First-principles data

HSE06 predicts that Tl2SmErS4 (space group P2/m) (remark: 4f levels left out) has a calculated band gap of 1.99 eV.
HSE06 predicts that Hf2TiS6 (space group C2/m, monoclinic) has a calculated band gap of 1.31 eV.
HSE06 gives GdO(IO3) (space group Pca21) a calculated band gap of 3.93 eV.
r²SCAN gives TaNiAl (space group Imma, orthorhombic) a calculated band gap of 0.00 eV.
HSE06 gives ordered La3SbSe1.5S0.5 (space group C2/m, monoclinic) a calculated band gap of 0.00 eV.
r²SCAN+U+rVV10 gives KIn2CrCl6 (space group P21/c) a calculated band gap of 1.53 eV.
r²SCAN+rVV10 gives SrCuMnTe3 (space group P21/m, monoclinic) a calculated band gap of 0.00 eV.
HSE06 gives LiDy2CuO2Se2 (space group P-4m2, tetragonal) (remark: 4f levels left out) a calculated band gap of 2.94 eV.
r²SCAN+rVV10 predicts that Sr2SeAt2 (space group P-3m1, trigonal) has a calculated band gap of 2.94 eV.
HSE06 predicts that ZnFeGe2O6 (space group P21/c, monoclinic) has a calculated band gap of 1.64 eV.
r²SCAN gives Lu2CuB4O10 (space group P21/c, monoclinic) a calculated band gap of 1.38 eV.
HSE06 predicts that Rb3YSc2Se6 (space group C2/m, monoclinic) has a calculated band gap of 2.44 eV.